Q: What does PBEsol+DMFT give for Mn_Fe (14-fold site) in tetragonal TiTa2Fe3 (space group #123) (site fraction 1/12)?
A: The largest lasting moment of a d shell in the paramagnet is 0.795 μB and the largest instantaneous moment of a d shell is 1.813 μB.

Task: estimate the PBEsol+DMFT result for Ta4MoS10 (space group R3m).
Answer: largest lasting moment of a d shell in the paramagnet 0.000 μB and largest instantaneous moment of a d shell 1.747 μB

Q: What does PBEsol+DMFT give for the (110) surface of Rh2NiAl (space group Fm-3m) (6.2 Å film)?
A: The largest lasting moment of a d shell in the paramagnet is 0.674 μB, the largest instantaneous moment of a d shell is 1.179 μB and the mass enhancement of the quasiparticles is 1.826.

Task: estimate the PBEsol+DMFT result for the (001) monoclinic Co2Pd3Ni4 surface (space group #12) (5.5 Å thick layer).
Answer: largest lasting moment of a d shell in the paramagnet 1.806 μB and largest instantaneous moment of a d shell 1.948 μB

Task: estimate the PBEsol+DMFT result for the (100) tetragonal HfRhPtIn surface (space group #119) (4.2 Å thick layer).
Answer: largest lasting moment of a d shell in the paramagnet 0.040 μB, largest instantaneous moment of a d shell 1.172 μB and mass enhancement of the quasiparticles 1.021

Task: estimate the PBEsol+DMFT result for Ge_Mo in 2H-MoSe2 (site fraction 1/8).
Answer: largest lasting moment of a d shell in the paramagnet 0.279 μB and largest instantaneous moment of a d shell 1.786 μB

Q: What does PBEsol+DMFT give for W substituting for Hf in HfCoSi (space group Pnma) (25% W)?
A: The largest lasting moment of a d shell in the paramagnet is 0.184 μB and the largest instantaneous moment of a d shell is 1.405 μB.

Task: estimate the PBEsol+DMFT result for Nb2CuAl3 (space group R-3m).
Answer: largest lasting moment of a d shell in the paramagnet 0.050 μB and largest instantaneous moment of a d shell 1.732 μB

Task: estimate the PBEsol+DMFT result for the (100) surface of TiFePt2 (space group I4/mmm) (3.8 Å film).
Answer: largest lasting moment of a d shell in the paramagnet 2.696 μB and largest instantaneous moment of a d shell 2.851 μB

Task: estimate the PBEsol+DMFT result for monoclinic K2NbCl2Br4 (space group #12).
Answer: largest lasting moment of a d shell in the paramagnet 0.931 μB and largest instantaneous moment of a d shell 1.641 μB

Q: What does PBEsol+DMFT give for Fe2Co2Al7 (space group C2/m)?
A: The largest lasting moment of a d shell in the paramagnet is 0.685 μB, the largest instantaneous moment of a d shell is 1.791 μB and the mass enhancement of the quasiparticles is 1.741.

Q: What does PBEsol+DMFT give for Hf substituting for Ni in Ni2GeO4 (space group Fd-3m) (1 in 8)?
A: The largest lasting moment of a d shell in the paramagnet is 1.900 μB and the largest instantaneous moment of a d shell is 1.935 μB.

Task: estimate the PBEsol+DMFT result for tetragonal LaRhGa (space group #129).
Answer: largest lasting moment of a d shell in the paramagnet 0.016 μB, largest instantaneous moment of a d shell 1.208 μB and mass enhancement of the quasiparticles 1.021

Task: estimate the PBEsol+DMFT result for trigonal Co2AgAl (space group #156).
Answer: largest lasting moment of a d shell in the paramagnet 1.299 μB, largest instantaneous moment of a d shell 1.779 μB and mass enhancement of the quasiparticles 3.114

Task: estimate the PBEsol+DMFT result for Fe_Mn in rhombohedral PdBi2MnO6 (space group #146) (site fraction 1/4) (remark: not the ground state).
Answer: largest lasting moment of a d shell in the paramagnet 4.390 μB and largest instantaneous moment of a d shell 4.468 μB

Q: What does PBEsol+DMFT give for a neutral Fe vacancy (site 2 of 3) in Sc2HfFe9 (space group R-3m) (36-atom cell)?
A: The largest lasting moment of a d shell in the paramagnet is 1.068 μB and the largest instantaneous moment of a d shell is 2.035 μB.

Task: estimate the PBEsol+DMFT result for Pt_Ni (site 4 of 5) in trigonal Ru2Co3Ni5 (space group #156) (20% Pt doping).
Answer: largest lasting moment of a d shell in the paramagnet 1.149 μB and largest instantaneous moment of a d shell 1.733 μB

Q: What does PBEsol+DMFT give for Fe substituting for In (6-fold site) in Pt2In3 (space group P-3m1) (5.56% Fe)?
A: The largest lasting moment of a d shell in the paramagnet is 3.456 μB and the largest instantaneous moment of a d shell is 3.541 μB.

Q: What does PBEsol+DMFT give for S_Se in 1T-VSe2 (space group #164) (site fraction 1/18) (remark: doubtful: the cells may differ in a second way, such as a distortion that only some of them made, so their differences needn't come from the stated change)?
A: The largest lasting moment of a d shell in the paramagnet is 0.733 μB and the largest instantaneous moment of a d shell is 1.965 μB.

Task: estimate the PBEsol+DMFT result for the (110) L21 MnRu2Ga surface (8.4 Å thick layer) (remark: not the ground state).
Answer: largest lasting moment of a d shell in the paramagnet 3.602 μB and largest instantaneous moment of a d shell 3.768 μB

Q: What does PBEsol+DMFT give for trigonal Fe5Sn (space group #164)?
A: The largest lasting moment of a d shell in the paramagnet is 2.276 μB and the largest instantaneous moment of a d shell is 2.576 μB.

Task: estimate the PBEsol+DMFT result for tetragonal SrNi4Cu8 (space group #139).
Answer: largest lasting moment of a d shell in the paramagnet 0.128 μB and largest instantaneous moment of a d shell 0.963 μB

Q: What does PBEsol+DMFT give for trigonal Co2AlGe2 (space group #164)?
A: The largest lasting moment of a d shell in the paramagnet is 0.045 μB, the largest instantaneous moment of a d shell is 1.318 μB and the mass enhancement of the quasiparticles is 1.242.

Q: What does PBEsol+DMFT give for hexagonal Fe3Ge?
A: The largest lasting moment of a d shell in the paramagnet is 1.329 μB and the largest instantaneous moment of a d shell is 2.112 μB.

Q: What does PBEsol+DMFT give for O_N in hexagonal MgTi4InN2 (space group #187) (site fraction 1/8)?
A: The largest lasting moment of a d shell in the paramagnet is 0.187 μB and the largest instantaneous moment of a d shell is 1.607 μB.

Q: What does PBEsol+DMFT give for triclinic MgLa2FeSeS5 (space group #1)?
A: The largest lasting moment of a d shell in the paramagnet is 1.473 μB, the largest instantaneous moment of a d shell is 1.995 μB and the mass enhancement of the quasiparticles is 2.984.

Task: estimate the PBEsol+DMFT result for CuTiO3 (space group P-1).
Answer: largest lasting moment of a d shell in the paramagnet 0.854 μB and largest instantaneous moment of a d shell 0.946 μB

Task: estimate the PBEsol+DMFT result for tetragonal MnGaAl2 (space group #139).
Answer: largest lasting moment of a d shell in the paramagnet 1.954 μB and largest instantaneous moment of a d shell 2.575 μB

Q: What does PBEsol+DMFT give for tetragonal Ag6TaNbTe8 (space group #115)?
A: The largest lasting moment of a d shell in the paramagnet is 0.082 μB and the largest instantaneous moment of a d shell is 1.727 μB.

Task: estimate the PBEsol+DMFT result for neutral V_Pt in cubic NbCo4Pt (space group #216) (24 atoms per supercell).
Answer: largest lasting moment of a d shell in the paramagnet 0.641 μB and largest instantaneous moment of a d shell 1.755 μB

Q: What does PBEsol+DMFT give for Ga substituting for Fe in Fe3Sn (space group P63/mmc) (1 in 18)?
A: The largest lasting moment of a d shell in the paramagnet is 1.766 μB and the largest instantaneous moment of a d shell is 2.300 μB.

Task: estimate the PBEsol+DMFT result for tetragonal PtNi6Cu (space group #123).
Answer: largest lasting moment of a d shell in the paramagnet 0.356 μB, largest instantaneous moment of a d shell 1.048 μB and mass enhancement of the quasiparticles 2.166